compound  space group  system  method  result
Pd$_2$CoNi$_4$  Imm2  on the lattice of Fe2CoNi4  HSE12s  net magnetic moment μ 0.90 Bohr magnetons per atom
Lu$_6$WO$_{12}$  R$\bar{3}$  -  PBE0-1/3  calculated energy gap 5.79 eV
SrCaAg$_2$AsP  P$\bar{3}$m1  +3% biaxial strain in the (0001) plane, other dimensions held  r2SCAN meta-GGA  strain-induced change in total energy 22.89 meV/atom; average of the two in-plane principal stresses (tension taken as positive) 5.031 GPa
W$_6$Mo$_3$Cr$_3$C$_7$N$_5$  P1  -0.5% biaxial strain in the (001) plane  HSE06 hybrid DFT  D(E) averaged from about 0.4 eV below to about 0.4 eV above E$_F$ 0.253 states/eV per atom; strain-induced change in total energy 1.252 meV/atom; average of the two in-plane principal stresses (tension taken as positive) -4.217 GPa